1. amorphous GaZnO_x (Ga/Zn = 1/1), O atom (bonded to 2 Ga and 2 Zn at 1.84 to 2.06 Å), quenched sample no. 8, free of defects: r2SCAN with semicore states (remark: such values missed their lab check; a learned potential made the glass) ¹⁷O quadrupole coupling constant (C_Q) -3.09 MHz
2. amorphous InGaO_x (In/Ga = 1/2), O atom (bonded to 2 In and 2 Ga; 3.29 Å from the defect) at interstitial H (charge -1; as a hydroxyl; nearest metals Ga at 2.4 Å, In at 2.6 Å, Ga at 2.7 Å, Ga at 2.8 Å and Ga at 3.1 Å): HSE06 on r2SCAN geometries (remark: such values missed their lab check; a learned potential made the glass; metals trap two of the electrons, and in HSE06 such forms are almost never as stable as charge +1; includes a lasting rearrangement of the glass) ¹⁷O quadrupole coupling constant (C_Q) -3.52 MHz
3. In-Ga-Zn oxide (amorphous, 3:1:1 metal atomic ratio), O atom (bonded to 2 In, 1 Ga and 1 Zn; 3.94 Å from the defect) at an O vacancy with one H 2.2 Å away (charge -1; as H on metal; the missing O was bonded to 4 In; the metals nearest to the vacant site are In at 1.8 Å, In at 2.0 Å, In at 2.4 Å, In at 2.6 Å and In at 3.7 Å): DFT (r2SCAN) (remark: such values missed their lab check; a learned potential made the glass; it may ionize in a larger cell; metals trap two of the electrons, and in HSE06 such forms are almost never as stable as charge +1) ¹⁷O quadrupole coupling constant (C_Q) -2.60 MHz, EFG tensor asymmetry 0.32
4. amorphous InZnO_x (In/Zn = 5/1), O atom (bonded to 4 In at 2.11 to 2.46 Å), quenched sample no. 3, free of defects: r2SCAN with semicore states (remark: such values missed their lab check; a learned potential made the glass) ¹⁷O quadrupole coupling constant (C_Q) 3.41 MHz